initially clean amorphous InGaZnO4 after adsorption of 0.9 HF/nm² (1.16 nm² supercell) was studied in rev-vdW-DF2//r2SCAN+rVV10 (remark: one patch of a glass that a learned potential made), where its change in vacuum level on surface modification, aligned to the potential in the slab interior equals -0.53 eV. Within RPBE//r2SCAN+rVV10, rearranged F-containing amorphous SiO2 after adsorption of 5.5 HF/nm² (1.45 nm² supercell) (remark: a rebuilt layer, which a real surface needn't reach; one patch of a glass that a learned potential made) is found to have a change in vacuum level on surface modification, aligned to the potential in the slab interior of -0.18 eV. Within RPBE//r2SCAN+rVV10, a reorganized form of the bare monoclinic HfO2 (001) facet after removal of 11.4 O/nm² and addition of 2 F in place of each (1.05 nm² supercell) (remark: a rebuilt layer, which a real surface needn't reach) is found to have a change in vacuum level on surface modification, aligned to the potential in the slab interior of -0.42 eV. Within r2SCAN+rVV10, initially bare Ge(100), with buckled dimers (p(2×2)), after adsorbing 3.1 N per nm² (1.28 nm² cell) (remark: a rebuilt layer, which a real surface needn't reach; this method missed its lab check on level shifts) is found to have a change in vacuum level on surface modification, aligned to the potential in the slab interior of -0.06 eV. Within RPBE//r2SCAN+rVV10, initially pristine α-Al2O3(0001) with HCl adsorbed at 0.7 nm⁻² (1.37 nm² supercell) is found to have a change in vacuum level on surface modification, aligned to the potential in the slab interior of 0.66 eV. Within r2SCAN+rVV10, a rearranged form of bare β-Ga2O3(010), after adsorbing 7.3 HCl per nm² (1.37 nm² cell) (remark: a rebuilt layer, which a real surface needn't reach) is found to have a change in vacuum level on surface modification, aligned to the potential in the slab interior of 0.15 eV. Within HSE06//r2SCAN+rVV10, a rearranged form of amorphous Si3N4 with NH2 and NH, after replacing 3.4 NH2 per nm² by Br (1.16 nm² cell) (remark: a rebuilt layer, which a real surface needn't reach; one patch of a glass that a learned potential made) is found to have a change in vacuum level on surface modification, aligned to the potential in the slab interior of 1.20 eV. the clean (101) surface of anatase TiO2 with 1.7 O nm⁻² exchanged for Br at a ratio of 2 Br per O (1.16 nm² supercell) was studied in rev-vdW-DF2//r2SCAN+rVV10, where its change in vacuum level on surface modification, aligned to the potential in the slab interior equals 0.61 eV. Within r2SCAN+rVV10, O/ML-MoS2 at 2.9 O per nm² (1.40 nm² supercell) (remark: this coverage is unstable against its neighbours, or a lower structure was missed) is found to have a change in vacuum level on surface modification, aligned to the potential in the slab interior of 1.03 eV. initially clean m-ZrO2(-111) after O → 2 Cl exchange at 0.8 O sites per nm² (1.33 nm² supercell) was studied in HSE06//r2SCAN+rVV10, where its change in vacuum level on surface modification, aligned to the potential in the slab interior equals 0.39 eV. Within HSE06//r2SCAN+rVV10, initially bare Si(100), with buckled dimers (p(2×2)), after adsorbing 1.7 F per nm² (1.18 nm² cell) (remark: r2SCAN+rVV10 missed its lab check on level shifts) is found to have a change in vacuum level on surface modification, aligned to the potential in the slab interior of 0.33 eV. AlN(10-10), with one NH2 on each top Al and one H on each top N, after adsorbing 6.5 HCl per nm² (0.93 nm² supercell) was studied in r2SCAN+rVV10, where its change in vacuum level on surface modification, aligned to the potential in the slab interior equals 0.61 eV.